An O atom (bonded to 3 Ga and 1 Zn at 1.85 to 2.10 Å) in amorphous ternary oxide containing gallium and zinc in a mole ratio of 5 to 1 (pristine, quenched model 2) was studied in LAK on r2SCAN geometries (remark: such values missed their lab check; a learned potential made the glass), where its quadrupole coupling C_Q of ¹⁷O equals 3.54 MHz.

AlI(ads) on Mo(321) was studied in rev-vdW-DF2, where its zero-point energy change on adsorption equals 0.04 eV, its net Bader charge on the adsorbate equals 0.17 e, its work function change on adsorption (one adsorbate per 1.11 nm²) equals -0.17 eV and its highest harmonic wavenumber of the adsorbate equals 306 cm-1.

CH$_{2}$NH adsorbed on NiSi(111) exposing both Ni and Si atoms was studied in detailed balance with unit sticking on RPBE//rev-vdW-DF2 (remark: the same calculation in rev-vdW-DF2 missed its lab check on binding energies), where its log10 of the desorption rate constant in s⁻¹ (200 °C) equals 1.0, its log10 of the desorption rate constant in s⁻¹ (300 °C) equals 4.0 and its log10 of the desorption rate constant in s⁻¹ (400 °C) equals 6.0.

Within LAK on r2SCAN geometries, an In atom (bonded to 6 O; to 5 O without the defect; 3.67 Å from the defect) at interstitial H (charge -1; as H on metal; nearest metals In at 1.8 Å, Ga at 1.9 Å, In at 2.8 Å, In at 3.0 Å and In at 3.2 Å) in amorphous 3:1:1 indium-gallium-zinc oxide (remark: such values missed their lab check, which had only other elements; a learned potential made the glass; usually not the lowest form at this charge) is found to have a quadrupole coupling C_Q of ¹¹⁵In of -215 MHz.

O on S's site in free-standing monolayer GeS (puckered) was studied in HSE06 hybrid DFT (remark: an unsure charge correction; such values missed their lab check), where its transition level above valence band (-1/-2) equals 2.54 eV, its transition level below conduction band (-1/-2) equals -0.08 eV and its transition level relative to the vacuum level (-1/-2) equals -3.05 eV.

Within scalar-relativistic Hartree-Fock, an isolated pair of neutral F and V atoms (lowest electronic state found, spin-unrestricted) (remark: unlike r2SCAN's) is found to have a net number of unpaired spins (0.2 Å apart) of 2, a net number of unpaired spins (0.5 Å apart) of 2, a net number of unpaired spins (0.7 Å apart) of 4, a net number of unpaired spins (0.8 Å apart) of 4, a net number of unpaired spins (0.9 Å apart) of 4 and a net number of unpaired spins (1 Å apart) of 4.

Within DD-PBE0, O interstitial in low-density amorphous InGaZnO$_{4}$ (5.53 g/cm³) (site that forms a peroxide in charge state 0, with one O bonded to Zn at 1.96 Å and In at 2.13 Å and the other to In at 2.18, 2.24 and 2.33 Å) (remark: a learned potential made the glass; not checked against measurements, and a related check on crystals missed; a single hole may be bound too weakly; one site in one model; includes a lasting rearrangement of the glass) is found to have an effective correlation energy U of -1.64 eV.

Within r2SCAN with HSE06 band edges, an arsenic-for-aluminum substitution in rhombohedral LAO (each chemical potential set to the energy per atom of the pure element) (remark: not checked against measurements) is found to have a formation energy with Fermi level in mid gap of 6.03 eV and a most stable charge with Fermi level in mid gap of 2 e.